compound & case & method & remark & initial-state Zn 1s binding energy relative to the average for zinc in the defect-free film [eV] & initial-state contribution to the Zn 1s binding energy shift, referenced to the same atom with no defect present [eV] \\
\hline
low-density non-crystalline InGaZnO$_4$ (mass density 5.24 g/cm³) & Zn atom (bonded to 4 O and 1 H; to 4 O without the defect; 1.77 Å from the defect) at interstitial H (charge -1; as H on metal; nearest metals Ga at 1.6 Å, Zn at 1.8 Å, Ga at 3.0 Å, Zn at 3.2 Å and Ga at 3.3 Å) & r²SCAN & not checked against measurements; a learned potential made the glass; usually not the lowest form at this charge; without the cell's charged background, about 0.2 eV higher per unit of positive charge; with the core hole its sign may differ & -0.18 & -0.12 \\